DFT results

## In3P2As in #44
r²SCAN+D3(BJ)-ATM results
bulk modulus: 67 GPa

## cubic GaP
r2SCAN results
bulk modulus: 90 GPa
experiment: bulk modulus 91 GPa (zincblende)

## Ti3InN4 in #221
PET-OMAD-S (machine-learned potential) results
bulk modulus: 250 GPa

## NiAg3Al3 in #8
PET-OMat-S (machine-learned potential) results
bulk modulus: 101 GPa

## GeCoSi in #216
PBEsol results
bulk modulus: 156 GPa

## Y2GaN3 in #164, at a pressure of 10 GPa
PBEsol results
bulk modulus: 222 GPa

## Ag2GaSn in #187
PET-MAD-S 1.6 (machine-learned potential) results
bulk modulus: 66 GPa

## Zr2TiSe6 in P-3m1
MACE-MPA-0 (machine-learned potential) results
bulk modulus: 81 GPa